Simulation summary

- bismuth palladium hafnium oxide (Bi₂PdHfO₆) in P2₁/c, No. 14: r²SCAN+rVV10 volume 14.0 Å³ per atom
- TiIr2O6 in Pbcn: r²SCAN volume 10.5 Å³ per atom
- copper zirconium oxide (Cu₃ZrO₄) in P-1, No. 2: r²SCAN volume 11.6 Å³ per atom
- Hg₃K₄Na₂PbSn₂ in Cmcm, No. 63: r²SCAN+rVV10 volume 32.8 Å³ per atom
- strontium zinc oxide (Sr₂ZnO₃) in Pnma, No. 62: r²SCAN volume 14.6 Å³ per atom
- rhodium vanadium oxide (Rh₃V₂O₁₀) in P2₁/c, No. 14: r²SCAN volume 10.3 Å³ per atom
- lanthanum aluminum oxide (La₂AlO₄) in P-1, No. 2: r²SCAN volume 16.4 Å³ per atom
- Al2RuO5 in P21/c: r²SCAN volume 9.2 Å³ per atom